{"compound": "rhombohedral ordered Sn0.5Ge0.5Te", "space_group": "R-3m", "system": "+2% biaxial strain in the (11-20) plane", "method": "HSE06", "calculated direct band gap [eV]": 0.270}